crystal & symmetry & case & method & shear stress (true) at 1.4% applied shear strain [GPa] & shear stress (true) at 3.5% applied shear strain [GPa] & shear stress (true) at 7% applied shear strain [GPa] & shear stress (true) at 10.5% applied shear strain [GPa] & shear stress (true) at 14% applied shear strain [GPa] & shear stress (true) at 17.5% applied shear strain [GPa] \\
\hline
AlN & P63mc & ordered alloy with Y on 1 of 6 Al sites, wurtzite structure, neutral Al5YN6 cell of symmetry P31m, in shear on (10-10) along [-12-10], other stresses relaxed & GGA-PBEsol & 1.20 & 2.96 & 5.75 & 8.20 & 10.2 & 11.7 \\